Computed values

r²SCAN predicts that H_i point defect near the interface of a-Al2O3 on a-InGa3Zn2O8 (host a-InGa3Zn2O8, depth from interface 1: 6.4 Å, bonded neighbors: 1 O at q = +1, 2 Zn at q = -1) (remark: one site in one model; one charge is only metastable; the glass itself may hold the carrier; the same calculation in HSE06 missed its lab check) has a +1/-1 trap level above the valence band edge of amorphous InGa3Zn2O8 of 2.55 eV. TASK gives an O vacancy with added 2 H near the interface of amorphous HfO2 on amorphous InGa3Zn2O8 (0.1 Å into the amorphous HfO2 from interface 2) (remark: one site in one model; one charge is only metastable; the glass itself may hold the carrier; includes a wider rearrangement of the stack; the same calculation in HSE06 missed its lab check) a +2/0 trap level above the valence band edge of amorphous InGa3Zn2O8 of 2.80 eV.